Computed values

crystal; symmetry; case; theory; remark; result
ordered TiSi0.5Ge0.5O4; I-4m2; -; r²SCAN; -; "direction-averaged hole mass mh (harmonic mean) 1.955 m_e; shear modulus (VRH average) 92.96 GPa; Young's modulus E in the Hill approximation 246.6 GPa; elastic constant C11 383.8 GPa; elastic constant C12 129.1 GPa"
C8H8N18O8; P-1; +2% equibiaxial strain in (001), other strain components zero; LDA; doubtful: the result may have an error that comes from the set-up or the analysis; direction-averaged hole mass mh (harmonic mean) 5.819 m_e
Cs4Au2PBi; Amm2; -; GGA-PBEsol; -; "direction-averaged hole mass mh (harmonic mean) 0.865 m_e; median photon energy of the optical transitions 2.951 eV"
BaHfS4; C2/c; -; GGA-PBEsol; doubtful; direction-averaged hole mass mh (harmonic mean) 1.132 m_e